Computed values

Q: What does r2SCAN+rVV10 give for Ag3ScZrTe5 in C2/m, No. 12?
A: The formation enthalpy is -0.7 eV atom⁻¹.

Q: What does DFT-r2SCAN give for WReCo4B2 in Amm2?
A: The formation enthalpy is -0.1 eV atom⁻¹.